Simulation summary

HSE run on FeI4 (Cmmm) finished: density of electronic states g(E) within roughly 0.4 eV on either side of the Fermi level = 0.738 states/eV per atom, largest single-site spin moment (m_max) = 3.234 μB
r²SCAN+SOC run on Sc3SiTeSe (Imm2) finished: density of electronic states g(E) within roughly 0.4 eV on either side of the Fermi level = 0.377 states/eV per atom, mixing enthalpy with respect to Immm Sc3SiSe2 and Immm Sc3SiTe2 = 21.85 meV atom⁻¹